* H<sub>2</sub>N-Si-O-Si(O)-OH dimer structure at a strain of −1%: DFT-PBE strain and crowding energy 0.38 eV per dimer, ionisation energy 4.00 eV